At the LAK on r2SCAN geometries level, 4H-SiC (P63mc) with Ga on 1.56% of the C sites (7.6×10²⁰ cm⁻³) (periodic array of neutral dopants, site beside 4 Si (hexagonal), at the undoped r2SCAN lattice, site symmetry 3m, no spin-orbit coupling) (remark: not checked against measurements; another form is close in energy, and other methods may prefer it) shows a share of the conduction band edge on Ga of 1.8 % and a spin splitting of the conduction band edge (minority minus majority) of 0.007 eV.